Task: estimate the RPBE//r2SCAN+rVV10 result for the reaction O-MoCl4* + iPrOH → O-MoCl3(OiPr)* + HCl (co-reactant's ligand exchange; following O-H* + MoCl5 → O-MoCl4* + HCl; the grafted Mo is bonded to one O of the surface) on α-cristobalite SiO2(101) with 4.9 single silanols per nm² (1.63 nm² cell) (remark: r2SCAN+rVV10 missed its lab check on barriers; the path ends above the lowest product, and the step's own rise may be far lower).
Answer: ΔE‡_overall, largest rise from any state to a subsequent one, desorption step included 0.85 eV

Q: What does ωB97M-V//r2SCAN+rVV10 give for the reaction O-H* + Sb(OEt)3 → O-Sb(OEt)2* + EtOH (first ligand exchange) on hydroxylated ($\bar{1}$11) surface of monoclinic HfO$_2$, bearing 2.3 terminal and 2.3 bridging OH groups per square nanometre (lateral cell area of 1.31 nm²) (remark: r2SCAN+rVV10 missed its lab check on barriers; other bonds change too; the path ends above the lowest product, and the step's own rise may be far lower; the saddle may be that of another motion)?
A: The ΔE‡_overall, largest rise from any state to a subsequent one, desorption step included is 1.30 eV.